compound & system & functional & remark & result \\
\hline
adsorbed SiH$_2$ on Si-terminated tetragonal WSi$_2$(112) & - & rev-vdW-DF2 & this method missed its lab check & formation energy relative to SiH$_4$(g) and H$_2$(g) -0.67 eV \\
Ti(cyclo[CCHCHCHCH]) adsorbed on Si-terminated C54-TiSi2(111) precovered with 8.8 Si per nm² & slab cell with a surface area of 1.36 nm² & RPBE//rev-vdW-DF2 & the same calculation in rev-vdW-DF2 missed its lab check on clean surfaces & formation energy with Ti(s), CH$_4$(g) and H$_2$(g) as reference states 4.82 eV; change in E$_{ads}$ with respect to the pristine surface (positive = less strongly bound) -0.41 eV \\
V_O near the interfaces of SiO$_2$ on the two polar faces of 4H-SiC & 0.9 Å into the amorphous SiO2 from interface 1, the Si face, (0001), of 4H-SiC against SiO2, at a site bonded to 2 Si, Fermi level at the VBM of 4H-SiC, against O2 molecules & r2SCAN & one site in one model; not checked against measurements & formation energy (q = +2) 5.91 eV; formation energy (q = +1) 6.22 eV; formation energy (q = 0) 5.65 eV \\
Mo(CH$_2$CHCHCH$_2$)$_2$(CH$_2$CHCHCH) on Mo(110) & - & r2SCAN+rVV10//rev-vdW-DF2 & the same calculation in rev-vdW-DF2 missed its lab check & formation energy with Mo(s), CH$_4$(g) and H$_2$(g) as reference states 7.98 eV \\
BH on Ir(211) & - & rev-vdW-DF2 & this method missed its lab check & formation energy relative to BH$_3$(g) and H$_2$(g) -2.54 eV \\
atomic Cu adsorbed on Al-terminated θ-CuAl2(001) precovered with 4.1 CH3 per nm² & 1.46 nm² cell & r2SCAN+rVV10//rev-vdW-DF2 & the same calculation in rev-vdW-DF2 missed its lab check on clean surfaces; the surface itself rearranges; an adsorbed atom has sunk below the surface & formation energy relative to Cu(s) -0.20 eV; change in E$_{ads}$ with respect to the pristine surface (positive = less strongly bound) -0.59 eV \\
H2O impurity (one molecule, intact or as two OH) in amorphous 2:1:2 In-Ga-Zn oxide & at a site beside a void where it rests at charge 0 as two hydroxyls, with O bonded to In at 2.19 Å, Zn at 2.24 Å, In at 2.28 Å, and O bonded to Zn at 2.07 Å, Zn at 2.15 Å, In at 2.23 Å, Fermi level at the conduction band minimum, against water vapour & DD-PBE0 & a learned potential made the glass; not checked against measurements, and a related check on crystals missed; without dispersion; one site in one model & defect formation energy, q = 0 -0.59 eV \\
V_O containing one H in amorphous In_1Ga_2Zn_1O_x & mean over 3 sites with 1 In + 2 Ga + 1 Zn around the site, Fermi level at the conduction band minimum, against ½O2 and ½H2 & HSE06 & a learned potential made the glass; not checked against measurements; some of its traps are shallow in r2SCAN, and may ionise in a larger cell & defect formation energy, q = -1 4.73 eV \\
cyclo[CH2CH2CH2CH2CH] adsorbed on Hf/N-terminated HfN(100) & - & rev-vdW-DF2 & this method missed its lab check; the program warned about an electronic state & formation energy relative to CH$_4$(g) and H$_2$(g) 3.14 eV \\
Sc(cyclo[C(CH2)CHCHCHCH]) adsorbed on Al/Sc-terminated Al3Sc(111) precovered with 12.1 N per nm² & slab cell with a surface area of 1.16 nm² & optB88-vdW//rev-vdW-DF2 & the same calculation in rev-vdW-DF2 missed its lab check on clean surfaces; the surface itself rearranges; the layer rearranges into a lower form than its reference; may include a further rebuilding of the surface & formation energy with Sc(s), CH$_4$(g) and H$_2$(g) as reference states 2.27 eV; change in E$_{ads}$ with respect to the pristine surface (positive = less strongly bound) -2.31 eV \\
one added water molecule (whole or as two hydroxyls) in amorphous In-Zn oxide (In:Zn = 1:2) & mean over sites beside voids, Fermi level at the conduction band minimum, against water vapour & HSE06 & a learned potential made the glass; not checked against measurements, and a related check on crystals missed; without dispersion & formation energy (charge 0, as two hydroxyls) -0.83 eV; formation energy (charge 0, as a whole molecule) -0.15 eV \\
CHCHC on Ni(111) & - & rev-vdW-DF2 & this method missed its lab check & formation energy relative to CH$_4$(g) and H$_2$(g) 3.59 eV \\
V_N near the Al$_2$O$_3$/GaN(0001) interface & 1.5 Å into the GaN from interface 1, the Ga face, (0001), of GaN against Al2O3, at a site bonded to 4 Ga, Fermi level at the VBM of GaN, against N2 molecules & r2SCAN & one site in one model; the defect moves or rebonds away from this site; includes a wider rearrangement of the stack; not converged with the cell's size; not checked against measurements & formation energy (q = +3) -0.85 eV \\
CH3C(C)C(CH2)CH2 adsorbed on Al-terminated RuAl(100) & - & optB88-vdW//rev-vdW-DF2 & the same calculation in rev-vdW-DF2 missed its lab check & formation energy relative to CH$_4$(g) and H$_2$(g) 6.10 eV \\
substitutional nitrogen impurity (N_O) in amorphous InGaZnO$_4$ & average over 4 sites with 2 Ga and 1 Zn in the defect anion's first shell, ε$_F$ at the CBM, chemical potentials ½E(N$_2$) and ½E(O$_2$) & HSE06 & a learned potential made the glass; not checked against measurements, and a related check on crystals missed; a single hole may be bound too weakly & defect formation energy, q = 0 4.58 eV \\
chlorine interstitial (Cl_i) in amorphous Ga-Zn oxide with Ga:Zn = 1:1 & at a site where it rests at charge -1 as a chloride ion, with Cl bonded to Zn at 2.26 Å, Zn at 2.38 Å, Ga at 2.67 Å, Fermi level at the conduction band minimum, against ½Cl2 & HISS & a learned potential made the glass; not checked against measurements; one site in one model & defect formation energy, q = -1 -1.35 eV \\
substitutional Cl on the O site in amorphous In-Ga-O (In:Ga = 3:1) & O site, originally CN = 3 with r(O–In) = 2.06, 2.07, 2.10 Å, E$_C$ − E$_F$ = 0, w.r.t. ½Cl$_2$ and ½O$_2$ & HSE06 & a learned potential made the glass; not checked against measurements; one site in one model & defect formation energy, q = +1 1.36 eV \\
Ti(CH2) adsorbed on Al-terminated γ-TiAl(110) & - & optB88-vdW//rev-vdW-DF2 & the same calculation in rev-vdW-DF2 missed its lab check & formation energy with Ti(s), CH$_4$(g) and H$_2$(g) as reference states 0.74 eV \\
an O vacancy holding one H in amorphous In-Ga-Zn oxide (In:Ga:Zn = 1:4:1) & mean over sites, Fermi level at the conduction band minimum, against ½O2 and ½H2 & DD-PBE0 & a learned potential made the glass; not checked against measurements; some of its traps are shallow in r2SCAN, and may ionise in a larger cell & defect formation energy, q = -1 4.24 eV \\
WO(C$_2$H$_4$)Cl$_3$ on W(110) & - & r2SCAN+rVV10//rev-vdW-DF2 & the same calculation in rev-vdW-DF2 missed its lab check; a bond is so stretched that an adsorbate may be little more than its pieces; some starts fell apart, so it may be short-lived & E$_f$ [W(s)/CH$_4$(g)/HCl(g)/H$_2$O(g)/H$_2$(g) references] -4.32 eV \\
CH$_3$CH$_2$O on Ru(0001) & - & optB88-vdW//rev-vdW-DF2 & the same calculation in rev-vdW-DF2 missed its lab check & reaction energy to form it from the gases CH$_4$, H$_2$O and H$_2$ 0.62 eV \\
Ti(N(CH3)2)2(NH3)Cl adsorbed on N/Ti-terminated TiN(100) & - & rev-vdW-DF2 & this method missed its lab check & E$_f$ [Ti(s)/CH$_4$(g)/NH$_3$(g)/HCl(g)/H$_2$(g) references] -1.55 eV \\
CH$_2$CNCH$_2$ adspecies on the Si termination of NiSi$_2$(111) & - & rev-vdW-DF2 & this method missed its lab check & reaction energy to form it from the gases CH$_4$, NH$_3$ and H$_2$ 3.98 eV \\
RhO on Rh(211) & - & RPBE//rev-vdW-DF2 & the same calculation in rev-vdW-DF2 missed its lab check & formation energy with Rh(s), H$_2$O(g) and H$_2$(g) as reference states 0.63 eV \\
vacant O site near the amorphous HfO$_2$/monolayer WSe$_2$ interface & molecular O$_2$ reference state, Fermi level at E$_v$ of the WSe$_2$ monolayer, site bonded to 4 Hf lying 3.5 Å into amorphous HfO$_2$ from interface 2 & HSE06+D3(BJ) & one site in one model; not converged with the cell's size; not checked against measurements & formation energy (q = +1) 4.46 eV \\
interstitial O in amorphous In-Ga oxide (In:Ga = 1:1) & at a site where it rests at charge 0 as a peroxide ion, with O bonded to Ga at 1.93 Å, and O bonded to Ga at 1.87 Å, Ga at 1.91 Å, Fermi level at the conduction band minimum, against ½O2 & HISS & a learned potential made the glass; not checked against measurements, and a related check on crystals missed; one site in one model & defect formation energy, q = 0 1.27 eV; defect formation energy, q = -2 -1.41 eV \\
CH$_3$CH(CH$_3$)O adspecies on the Al termination of Al$_3$Ti(110) & - & rev-vdW-DF2 & this method missed its lab check & reaction energy to form it from the gases CH$_4$, H$_2$O and H$_2$ 0.57 eV \\
H at an interstitial site near the interface between the MoS$_2$ monolayer and its amorphous HfO$_2$ overlayer & 0.2 Å into the amorphous HfO2 from interface 1, bonded to 1 O at charge +1, bonded to 1 Hf at charge -1, Fermi level at the VBM of monolayer MoS2, against H2 molecules & r2SCAN+rVV10 & one site in one model; not checked against measurements & formation energy (q = +1) -2.14 eV; formation energy (q = -1) 2.45 eV \\
oxygen vacancy in amorphous In–Zn–O (In:Zn = 1:3) & average over 6 sites with 2 In + 2 Zn around the O site, E$_F$ at the CBM, relative to ½O$_2$ & HSE06 & a learned potential made the glass; not checked against measurements & defect formation energy, q = +2 2.64 eV \\
CHNH adspecies on the Si termination of NbSi$_2$(10$\bar{1}$2) & - & r2SCAN+rVV10//rev-vdW-DF2 & the same calculation in rev-vdW-DF2 missed its lab check & reaction energy to form it from the gases CH$_4$, NH$_3$ and H$_2$ 1.09 eV \\
SiBrCl adsorbed on the Si-terminated HfSi(210) surface (b < c < a) & - & rev-vdW-DF2 & this method missed its lab check & formation energy referenced to gas-phase HCl, SiH$_4$, HBr and H$_2$ -2.99 eV \\
SiCl$_2$CH$_2$CHCH$_2$(ads) on IrSi(011) (b < a < c setting) with outermost Si layer & - & r2SCAN+rVV10//rev-vdW-DF2 & the same calculation in rev-vdW-DF2 missed its lab check; some starts fell apart, so it may be short-lived & formation energy referenced to gas-phase CH$_4$, SiH$_4$, HCl and H$_2$ -1.15 eV \\